Simulation summary

Formula, Case, Theory, Remark, Energy of mixing from TlF and TlH as such sheets [meV/atom]
Tl4HF3, two-dimensional structure, MS2, doubtful: the cell and its end members may not have kept one structure, 5.088